Calculations on Tl3YU2Se6 (C2/m) with r2SCAN+rVV10 shifted to the HSE06 gap yield a refractive index at long wavelengths of 2.92, an electronic permittivity of 8.53, a refractive index at 589 nm of 2.78, a birefringence at long wavelengths of 0.285, a birefringence at 589 nm of 0.649 and an onset of direct absorption at 1 per μm of 1.48 eV.
Calculations on trigonal K$_{3}$U$_{2}$NpO$_{9}$ (P$\bar{3}$m1) with DFT (r2SCAN) yield a sizes of spin moments (with spin-orbit coupling, U) of 0.83 μB and a sizes of spin moments (with spin-orbit coupling, Np) of 1.67 μB.